Simulation summary

compound  space group  system  functional  remark  result
C2SiTa2V  I4mm, no. 107  -  AM05  -  near-Fermi-level density of states (DOS, window half-width ≈ 0.4 eV) 0.419 states/eV per atom
TlCdInBr6  P312  (11-20) surface, 7.0 Å film  SG4  doubtful: it includes the strain energy of another functional's geometry  surface energy per unit area 0.1 J/m2
NNi6Zn2  Fm-3m, no. 225  (111) facet, 16.6 Å film  PBEsol  -  surface energy per unit area 2.0 J/m2
AsPRu  P2/m, no. 10  neutral arsenic antisite on the ruthenium site (next to 2 As and 4 P), 24-atom cell, from the pure elements  rSCAN  doubtful: it includes the strain energy of another functional's geometry  formation energy 4.7 eV
Mo2Si6W  Fmmm, no. 69  (001) facet, 6.8 Å film  r²SCAN  -  near-Fermi-level density of states (DOS, window half-width ≈ 0.2 eV) 0.538 states/eV per atom
IPdTe  P42/mmc, no. 131  sulfur atom occupying a tellurium lattice site, 1 in 8  optPBE-vdW  -  ΔE_sub 0.2 eV
Cd4HgTe5  I-4m2  -  HSE06  -  cell volume per atom 35 Å3/atom
Ca2CuO6Ru  R3, no. 146  -  PBEsol  -  a 5.449 Å; unit-cell edge length c 13.09 Å; ρ 5.045 g/cm³; average nearest-neighbor distance 1.997 Å; average distance d_avg from Ca to the 6 nearest atoms 2.370 Å